Crystal; Symmetry; Theory; Hyperbolic window width ΔE [eV]; Chroma √(a*² + b*²); L*; CIELAB red–green component; CIE b*; Smallest eigenvalue of the plasma frequency tensor [eV]
Pd3Pt2; I4/mmm; r2SCAN; 0.00; 4; 89; 1; 4; 6.48
Fe2CoAl; Immm; r2SCAN; 0.00; 0.0; 76.1; 0.00; 0.0; 5.62
YNi4Cu8; I4/mmm; r2SCAN; 0.00; 1; 80.9; 0.00; 1; 3.96
Na2Sr2Cd15; R-3m; r2SCAN; 0.00; 1; 89.9; -1; 1; 4.53